Simulation summary

Calculations on gaseous TeH(SiH3) (name: hydrido(silyl)tellurium) with binary-encounter-Bethe (BEB) theory on G0W0 levels//ωB97X-D3(BJ) (remark: not checked against measurements) yield an electron-impact total ionization cross section (TICS) at 70 eV of 10.6 Å², an electron-impact total ionization cross section (TICS) at 100 eV of 9.64 Å², an electron-impact total ionization cross section (TICS) at 200 eV of 6.90 Å², an electron-impact total ionization cross section (TICS) at 500 eV of 3.74 Å² and an electron-impact total ionization cross section (TICS) at 1000 eV of 2.19 Å².
Calculations on gaseous tBu-amd (name: the neutral radical of the N,N'-di-tert-butylacetamidinato ligand) with binary-encounter-Bethe (BEB) theory on G0W0 levels//ωB97X-D3(BJ) (remark: not checked against measurements) yield an electron-impact total ionization cross section (TICS) at 70 eV of 32.9 Å², an electron-impact total ionization cross section (TICS) at 100 eV of 32.0 Å², an electron-impact total ionization cross section (TICS) at 200 eV of 25.3 Å², an electron-impact total ionization cross section (TICS) at 500 eV of 14.8 Å² and an electron-impact total ionization cross section (TICS) at 1000 eV of 8.95 Å².
Calculations on gaseous B(OMe)2 (name: dimethoxoboron) with binary-encounter-Bethe (BEB) theory on G0W0 levels//ωB97X-D3(BJ) (remark: not checked against measurements) yield an electron-impact total ionization cross section (TICS) at 70 eV of 11.1 Å², an electron-impact total ionization cross section (TICS) at 100 eV of 11.1 Å², an electron-impact total ionization cross section (TICS) at 200 eV of 9.06 Å², an electron-impact total ionization cross section (TICS) at 500 eV of 5.46 Å² and an electron-impact total ionization cross section (TICS) at 1000 eV of 3.34 Å².
Calculations on gaseous ScCl2(NEt2) (name: dichloro(diethylamido)scandium) with binary-encounter-Bethe (BEB) theory on G0W0 levels//ωB97X-D3(BJ) (remark: not checked against measurements) yield an electron-impact total ionization cross section (TICS) at 70 eV of 24.5 Å², an electron-impact total ionization cross section (TICS) at 100 eV of 23.7 Å², an electron-impact total ionization cross section (TICS) at 200 eV of 18.6 Å², an electron-impact total ionization cross section (TICS) at 500 eV of 10.8 Å² and an electron-impact total ionization cross section (TICS) at 1000 eV of 6.52 Å².
Calculations on gaseous VCl3(OtBu) (name: (tert-butoxo)trichlorovanadium) with binary-encounter-Bethe (BEB) theory on G0W0 levels//ωB97X-D3(BJ) (remark: not checked against measurements) yield an electron-impact total ionization cross section (TICS) at 70 eV of 26.3 Å², an electron-impact total ionization cross section (TICS) at 100 eV of 25.7 Å², an electron-impact total ionization cross section (TICS) at 200 eV of 20.5 Å², an electron-impact total ionization cross section (TICS) at 500 eV of 12.1 Å² and an electron-impact total ionization cross section (TICS) at 1000 eV of 7.33 Å².
Calculations on gaseous SiH2I (name: iodosilyl radical) with binary-encounter-Bethe (BEB) theory on G0W0 levels//ωB97X-D3(BJ) (remark: not checked against measurements) yield an electron-impact total ionization cross section (TICS) at 70 eV of 9.89 Å², an electron-impact total ionization cross section (TICS) at 100 eV of 8.96 Å², an electron-impact total ionization cross section (TICS) at 200 eV of 6.42 Å², an electron-impact total ionization cross section (TICS) at 500 eV of 3.48 Å² and an electron-impact total ionization cross section (TICS) at 1000 eV of 2.04 Å².
Calculations on gaseous Cu(O2CH) (name: (formato)copper) with binary-encounter-Bethe (BEB) theory on G0W0 levels//ωB97X-D3(BJ) (remark: not checked against measurements) yield an electron-impact total ionization cross section (TICS) at 70 eV of 8.76 Å², an electron-impact total ionization cross section (TICS) at 100 eV of 9.21 Å², an electron-impact total ionization cross section (TICS) at 200 eV of 8.51 Å², an electron-impact total ionization cross section (TICS) at 500 eV of 5.85 Å² and an electron-impact total ionization cross section (TICS) at 1000 eV of 3.82 Å².
Calculations on gaseous Te(iPr)Cl (name: chloro(isopropyl)tellurium) with binary-encounter-Bethe (BEB) theory on G0W0 levels//ωB97X-D3(BJ) (remark: not checked against measurements) yield an electron-impact total ionization cross section (TICS) at 70 eV of 17.8 Å², an electron-impact total ionization cross section (TICS) at 100 eV of 16.8 Å², an electron-impact total ionization cross section (TICS) at 200 eV of 12.7 Å², an electron-impact total ionization cross section (TICS) at 500 eV of 7.21 Å² and an electron-impact total ionization cross section (TICS) at 1000 eV of 4.30 Å².
With binary-encounter-Bethe (BEB) theory on G0W0 levels//ωB97X-D3(BJ), we obtain for gaseous Mg(OH)(OMe) (name: hydroxo(methoxo)magnesium) (remark: not checked against measurements) an electron-impact total ionization cross section (TICS) at 70 eV of 9.80 Å², an electron-impact total ionization cross section (TICS) at 100 eV of 9.65 Å², an electron-impact total ionization cross section (TICS) at 200 eV of 7.83 Å², an electron-impact total ionization cross section (TICS) at 500 eV of 4.68 Å² and an electron-impact total ionization cross section (TICS) at 1000 eV of 2.86 Å².
With binary-encounter-Bethe (BEB) theory on G0W0 levels//ωB97X-D3(BJ), we obtain for gaseous RhI4 (name: rhodium tetraiodide) (remark: not checked against measurements) an electron-impact total ionization cross section (TICS) at 70 eV of 27.8 Å², an electron-impact total ionization cross section (TICS) at 100 eV of 25.7 Å², an electron-impact total ionization cross section (TICS) at 200 eV of 19.1 Å², an electron-impact total ionization cross section (TICS) at 500 eV of 10.7 Å² and an electron-impact total ionization cross section (TICS) at 1000 eV of 6.33 Å².
Calculations on gaseous GeMe(vinyl) (name: methyl(vinyl)germanium) with binary-encounter-Bethe (BEB) theory on G0W0 levels//ωB97X-D3(BJ) (remark: not checked against measurements) yield an electron-impact total ionization cross section (TICS) at 70 eV of 12.7 Å², an electron-impact total ionization cross section (TICS) at 100 eV of 12.0 Å², an electron-impact total ionization cross section (TICS) at 200 eV of 9.07 Å², an electron-impact total ionization cross section (TICS) at 500 eV of 5.14 Å² and an electron-impact total ionization cross section (TICS) at 1000 eV of 3.07 Å².
With binary-encounter-Bethe (BEB) theory on G0W0 levels//ωB97X-D3(BJ), we obtain for gaseous MoO2Cl(NMe2) (name: chloro(dimethylamido)dioxomolybdenum) (remark: not checked against measurements) an electron-impact total ionization cross section (TICS) at 70 eV of 18.6 Å², an electron-impact total ionization cross section (TICS) at 100 eV of 18.5 Å², an electron-impact total ionization cross section (TICS) at 200 eV of 15.1 Å², an electron-impact total ionization cross section (TICS) at 500 eV of 9.10 Å² and an electron-impact total ionization cross section (TICS) at 1000 eV of 5.57 Å².
With binary-encounter-Bethe (BEB) theory on G0W0 levels//ωB97X-D3(BJ), we obtain for gaseous SnCl2(OMe) (name: dichloro(methoxo)tin) (remark: not checked against measurements) an electron-impact total ionization cross section (TICS) at 70 eV of 15.4 Å², an electron-impact total ionization cross section (TICS) at 100 eV of 14.8 Å², an electron-impact total ionization cross section (TICS) at 200 eV of 11.5 Å², an electron-impact total ionization cross section (TICS) at 500 eV of 6.62 Å² and an electron-impact total ionization cross section (TICS) at 1000 eV of 3.98 Å².
With binary-encounter-Bethe (BEB) theory on G0W0 levels//ωB97X-D3(BJ), we obtain for gaseous Bi(OtBu)3 (name: tris(tert-butoxo)bismuth) (remark: not checked against measurements) an electron-impact total ionization cross section (TICS) at 70 eV of 45.7 Å², an electron-impact total ionization cross section (TICS) at 100 eV of 44.6 Å², an electron-impact total ionization cross section (TICS) at 200 eV of 35.4 Å², an electron-impact total ionization cross section (TICS) at 500 eV of 20.8 Å² and an electron-impact total ionization cross section (TICS) at 1000 eV of 12.6 Å².
Calculations on gaseous AlCl(OtBu) (name: (tert-butoxo)chloroaluminium) with binary-encounter-Bethe (BEB) theory on G0W0 levels//ωB97X-D3(BJ) (remark: not checked against measurements) yield an electron-impact total ionization cross section (TICS) at 70 eV of 19.7 Å², an electron-impact total ionization cross section (TICS) at 100 eV of 19.0 Å², an electron-impact total ionization cross section (TICS) at 200 eV of 14.9 Å², an electron-impact total ionization cross section (TICS) at 500 eV of 8.64 Å² and an electron-impact total ionization cross section (TICS) at 1000 eV of 5.21 Å².